[r2SCAN + spin-orbit coupling] PbLu2F8 (No. 12): valence spin splitting = 0.00 meV, valence spin splitting coefficient α = 0.00 eV Å, conduction spin splitting = 0.00 meV, conduction spin splitting coefficient α = 0.00 eV Å
[r2SCAN + spin-orbit coupling] C10H12N8O4 (No. 15): valence spin splitting = 0.00 meV, valence spin splitting coefficient α = 0.00 eV Å, conduction spin splitting = 0.00 meV, conduction spin splitting coefficient α = 0.00 eV Å
[r2SCAN + spin-orbit coupling] Cs(NH3)OH (No. 12): valence spin splitting = 0.00 meV, valence spin splitting coefficient α = 0.00 eV Å, conduction spin splitting = 0.00 meV, conduction spin splitting coefficient α = 0.00 eV Å
[r2SCAN + spin-orbit coupling] Rb3Mg2Br2Cl5 (No. 139): valence spin splitting = 0.00 meV, valence spin splitting coefficient α = 0.00 eV Å, conduction spin splitting = 0.00 meV, conduction spin splitting coefficient α = 0.00 eV Å